Task: estimate the r2SCAN+rVV10 result for PbCl2-type EuCl$_2$ (for T = 300 K).
Answer: cubic anharmonic force as a percentage of the harmonic force at classical thermal displacements 20, percentage of the inverse lifetime of heat-carrying phonons due to four-phonon collisions 17 and wave-like tunneling share of κ$_L$ in percent 22

Q: What does HSE06 give for valence-band holes in DyCdGa [P$\bar{6}$2m]?
A: The Seebeck coefficient S at T = 900 K and doping concentration 1e+18 cm⁻³ is -22 uV/K, the Seebeck coefficient S at T = 900 K and doping concentration 1e+19 cm⁻³ is -22 uV/K, the Seebeck coefficient S at T = 900 K and doping concentration 1e+20 cm⁻³ is -19 uV/K and the Seebeck coefficient S at T = 900 K and doping concentration 1e+21 cm⁻³ is 31 uV/K.

Task: estimate the r²SCAN result for Ba$_2$SrUO$_6$ [P2$_1$/c].
Answer: highest phonon frequency ω$_{max}$ 713 cm-1, average phonon frequency 251 cm-1, equivalent Debye temperature for the first phonon frequency moment 482 K, width of the largest phonon bandgap 68 cm-1, energy of zero-point lattice vibrations 46.7 meV per atom and specific heat c$_v$ at 298 K 0.308 J/(g K)

Q: What does r²SCAN give for KScH$_2$As$_2$O$_8$ [C2/c] (remark: without LO-TO splitting)?
A: The ω$_{max}$(Γ) is 3230 cm-1.

Task: estimate the r²SCAN result for WMoSe$_4$ [P$\bar{6}$m2].
Answer: valence band edge slope dE_v/dT at room temperature with fixed lattice parameters 0.01 meV/K, ZPR_v at fixed lattice constants 4 meV and fixed-lattice ΔE$_{VBM}$(300 K) 5 meV

Task: estimate the r²SCAN result for Cu$_2$CdSiSe$_4$ [I$\bar{4}$2m] (remark: without LO-TO splitting).
Answer: ω$_{max}$(Γ) 406 cm-1

Q: What does HSE06 with spin–orbit coupling give for electron transport in Sr$_4$BiSbO [I4mm]?
A: The Seebeck coefficient S at room temperature and doping concentration 1e+18 cm⁻³ is -335 uV/K, the Seebeck coefficient S at room temperature and doping concentration 1e+19 cm⁻³ is -155 uV/K and the Seebeck coefficient S at room temperature and doping concentration 1e+20 cm⁻³ is -52 uV/K.

Q: What does r²SCAN give for SrMnPF [P4/nmm] (for T = 300 K)?
A: The cubic anharmonic force as a percentage of the harmonic force at classical thermal displacements is 20, the percentage of the inverse lifetime of heat-carrying phonons due to four-phonon collisions is 7 and the wave-like tunneling share of κ$_L$ in percent is 2.